DFT results

ωB97X-D3(BJ) run on transition state for the gas-phase silylation reaction NbBr5 + Si2Cl6 → Nb(SiCl3)Br4 + SiBrCl3, S = 0 pathway finished: breaking Nb–Br bond length = 2.81 Å, MBO of the breaking Nb–Br bond = 0.50, interatomic distance of the Si–Si bond undergoing cleavage = 2.72 Å, Mayer bond order (MBO) of the Si–Si bond being broken = 0.53, forming Nb–Si bond length = 3.29 Å, forming-bond Nb-Si Mayer BO = 0.20